Calculated properties

Q: What does r2SCAN molecular dynamics give for the recoil ejection of Ru from the surface of surface obtained by adding 4.0 O atoms per nm² to bare Ru(0001) (0 K, 0.76 nm² cell, one trajectory: Ru kicked outward along the normal with 9.804 eV, 9 Ru-Ru and 1 Ru-O bonds to the surface, 1.13 Å below the topmost atom)?
A: The atomic-sphere-projected spin magnetic moment of the ruthenium at 127.15 fs into the trajectory is 3.14 μB and the atomic-sphere-projected spin magnetic moment of the ruthenium at 163.15 fs into the trajectory is 3.30 μB.